Calculated properties

- Ba1 Ca2 O3 (space group No. 164), Rb replacing Ba: r²SCAN, against HSE06's band edges E<sub>A</sub> − E<sub>V</sub> 0.64 eV, depth of the defect's deepest level from the nearer band edge 0.64 eV